| Compound | Space group | Functional | Magnetic moment [Bohr magnetons per atom] |
|---|---|---|---|
| AsP3S4 | R3m, No. 160 | r2SCAN+D4 | 0.0 |
| Ac3Pt4Ge4 | Pmmm, No. 47 | r²SCAN | 0.0 |
| LaLuAu2O4 | C2/m | HSE | 0.0 |
| FeO2 | R-3, No. 148 | r2SCAN+U | 0.0 |